Simulation summary

crystal & system & theory & remark & result \\
\hline
polar orthorhombic (Pca21) Hf$_{0.5}$Zr$_{0.5}$O$_2$ with Ho on 12.5% of the cation sites and compensating vacancies on 3.12% of the O sites & stress-free, Hf$_{14}$Zr$_{14}$Ho$_4$O$_{62}$ SQS supercell, one configuration & HSE06 & not checked against measurements; 4f levels left out & computed band gap (counting any defect levels) 5.35 eV \\
non-polar orthorhombic (Pbcn) ZrO2 with N on 3.12% of the anion sites and Cl on 3.12% of the anion sites & relaxed lattice, Zr$_{32}$O$_{60}$N$_2$Cl$_2$ simulation cell & HSE06 on r2SCAN+rVV10 geometries & not checked against measurements & computed band gap (counting any defect levels) 5.35 eV \\
polar orthorhombic Hf$_{0.5}$Zr$_{0.5}$O$_2$ whose cation sites are 3.12% La and 3.12% Gd, with 1.56% of the O sites vacant to compensate & 0 GPa, one Hf$_{15}$Zr$_{15}$LaGdO$_{63}$ quasirandom supercell, spatially uniform +P to −P switching, tetragonal pathway & HSE06 on r2SCAN+rVV10 geometries & 4f levels left out & computed band gap (at the transition state) 5.13 eV \\
Ba-W co-doped m-HfO$_2$ (P21/c), 6.25 cat% Ba and 6.25 cat% W & stress-free, Hf$_{28}$Ba$_2$W$_2$O$_{64}$ SQS supercell, one configuration & r2SCAN & not checked against measurements & computed band gap (counting any defect levels) 2.94 eV \\
polar orthorhombic (Pca21) ZrO$_2$ with La on 6.25% of the cation sites and W on 3.12% of the cation sites & 0 GPa, one Zr$_{29}$La$_2$WO$_{64}$ quasirandom supercell, spatially uniform +P to −P switching, tetragonal pathway & HSE06 on r2SCAN+rVV10 geometries & - & computed band gap (at the transition state) 4.39 eV \\
wurtzite GaN with Zn on 16.7% of the cation sites and Ti on 16.7% of the cation sites & (0001) film at +2% biaxial strain, one quasi-random Ga32Zn8Ti8N48 cell, uniform polarization reversal through the layered hexagonal structure & HSE06 on r2SCAN+rVV10 geometries & - & computed band gap (at the transition state) 2.16 eV \\
orthorhombic antipolar ZrO$_2$ (space group No. 61, Pbca) containing gadolinium on 12.5% of its cation sites and charge-balancing oxygen vacancies on 3.12% of its O sites & on a (001) polar-phase template at 0% epitaxial strain, in its own energetically favored orientation, one Zr$_{28}$Gd$_4$O$_{62}$ quasirandom configuration & r2SCAN & not checked against measurements; 4f levels left out & computed band gap (counting any defect levels) 4.12 eV \\
a bilayer of SnSSe (S-Sn-Se from the bottom) on HfSe2 in AbC AcB stacking & sites lettered from the bottom, anions in capitals, strained to a common lattice & HSE06 on r2SCAN+rVV10 geometries & not checked against measurements & computed band gap 0.88 eV \\
Zn/Sn co-doped rocksalt GaN with 12.5% Zn and 12.5% Sn on the cation sites & stress-free, Ga$_{36}$Zn$_6$Sn$_6$N$_{48}$ SQS supercell, one configuration & HSE06 on r2SCAN+rVV10 geometries & this method missed its lab check & computed band gap (counting any defect levels) 1.53 eV \\
polar orthorhombic (Pca21) Hf$_{0.75}$Zr$_{0.25}$O$_2$ with Mg on 6.25% of the cation sites and compensating vacancies on 3.12% of the O sites & stress-free, Hf$_{23}$Zr$_7$Mg$_2$O$_{62}$ SQS supercell, one configuration & HSE06 & not checked against measurements & computed band gap (counting any defect levels) 5.38 eV \\
perovskite cell of 8 CaTiO$_3$ units with co-substitution of 3 Ca by Nd and 3 Ti by Al & P1, one SQS, σ$_{ij}$ = 0 & DD-PBE0 on r2SCAN+rVV10 geometries & not checked against measurements; 4f levels left out & computed band gap 3.89 eV \\
antipolar Pbca phase of ZrO$_2$ & epitaxial constraint: polar phase (011), biaxial strain +3%, orientation chosen by lowest energy for this phase & LDA & not checked against measurements & computed band gap 3.67 eV \\
perovskite cell of 8 CaTiO$_3$ units with co-substitution of 2 Ca by Na and 2 Ti by Ta & P1, one SQS, σ$_{ij}$ = 0 & DD-PBE0 on r2SCAN+rVV10 geometries & not checked against measurements & computed band gap 4.09 eV \\
Li/Ti co-doped rocksalt GaN with 2.08% Li and 4.17% Ti on the cation sites & stress-free, Ga$_{45}$Ti$_2$LiN$_{48}$ SQS supercell, one configuration & HSE06 on r2SCAN+rVV10 geometries & this method missed its lab check & computed band gap (counting any defect levels) 1.98 eV \\
orthorhombic antipolar Hf$_{0.5}$Zr$_{0.5}$O$_2$ (space group No. 61, Pbca) containing strontium on 3.12% of its cation sites and charge-balancing oxygen vacancies on 1.56% of its O sites & on a (111) polar-phase template at -3% epitaxial strain, in its own energetically favored orientation, one Zr$_{16}$Hf$_{15}$SrO$_{63}$ quasirandom configuration & LDA & not checked against measurements & computed band gap (counting any defect levels) 3.96 eV \\
wurtzite Al0.67Sc0.33N with Mg on 2.08% of the cation sites and Si on 2.08% of the cation sites & stress-free, one quasi-random Al30Sc16SiMgN48 cell, uniform polarization reversal through the layered hexagonal structure & HSE06 on r2SCAN+rVV10 geometries & - & computed band gap (at the transition state) 2.99 eV \\
antiparallel bilayer of MoGe2N4 in AbBcBbA BaAcAaB stacking & stacking order: bottom → top, anions: uppercase & rev-vdW-DF2 with spin-orbit coupling & not checked against measurements & computed band gap 0.90 eV \\
zb-Zn$_{0.67}$Mg$_{0.33}$O with 2.08% S on the anion sublattice & stress-free, Zn$_{32}$Mg$_{16}$O$_{47}$S SQS supercell, one configuration & HSE06 on r2SCAN+rVV10 geometries & this method missed its lab check & computed band gap (counting any defect levels) 2.98 eV \\
(Y, F)-codoped Hf$_{0.5}$Zr$_{0.5}$O$_2$ in the antipolar Pbca structure (3.12% cation and 1.56% anion substitution, respectively) & stress-free, Zr$_{16}$Hf$_{15}$YO$_{63}$F SQS supercell, one configuration & HSE06 on r2SCAN+rVV10 geometries & not checked against measurements & computed band gap (counting any defect levels) 5.67 eV \\
Ruddlesden-Popper Sr5Ti4O13 with 2 Ba for Sr in 2 formula units & lowest arrangement found, stress-free, space group Cm & DD-PBE0 on r2SCAN+rVV10 geometries & not checked against measurements & computed band gap 3.24 eV \\
HfO$_2$:N,F in the polar Pca21 orthorhombic phase, 3.12% N and 3.12% F anion-site substitution & polarization flipped uniformly in a stress-free Hf$_{32}$O$_{60}$N$_2$F$_2$ cell, Pbcm route with oxygen moving to the other side of the cation planes & HSE06 on r2SCAN+rVV10 geometries & - & computed band gap (at the transition state) 5.33 eV \\
(Sr, W):ZrO$_2$, antipolar orthorhombic Pbca, Sr/(all cations) = 6.25%, W/(all cations) = 6.25% & stress-free, Zr$_{28}$Sr$_2$W$_2$O$_{64}$ SQS supercell, one configuration & HSE06 on r2SCAN+rVV10 geometries & not checked against measurements & computed band gap (counting any defect levels) 3.87 eV \\
rock-salt MgO:Ti,Li with 1 Ti_Mg and 2 Li_Mg in 16 formula units & lowest-energy configuration found, relaxed to zero stress, space group I4/mmm & HSE06 on r2SCAN+rVV10 geometries & not checked against measurements & computed band gap 4.88 eV \\
bilayer of GaSe-type In2SeTe (Se-In-In-Te from the bottom) in AbbA CbbC stacking & stacking order: bottom → top, anions: uppercase & optB86b-vdW & not checked against measurements & computed band gap 0.75 eV \\